r²SCAN gives ordered MnS0.25Se0.5Te0.25 (Pmm2) (under an applied pressure of 2 GPa) a theoretical E_gap of 0.00 eV.